DFT results

- PuGe3 (space group Pm-3m): HSE06 (remark: not the ground state) mean atomic volume 19.4 Å^3/atom